r²SCAN+rVV10 gives a bilayer of WSSe (Se-W-S from the bottom) on WSSe (S-W-Se from the bottom) with its upper layer shifted 5/12 of the cell's long diagonal from AbA AbA stacking (under a vertical pressure of 8 GPa, sites lettered from the bottom, anions in capitals, AbA BcB is at 1/3) (remark: not checked against measurements) a GSFE (enthalpy) w.r.t. AbA BcB stacking of 30.43 meV per unit cell, an interlayer separation measured between the facing planes of atoms of 2.833 angstrom and an out-of-plane potential difference (top minus bottom, in vacuum) of -72.0 mV.